Simulation summary

A two-dimensional crystal of GeMnSe4 in P2/m (2 monolayers) was studied in TASK, where its work function φ equals 5.6 eV.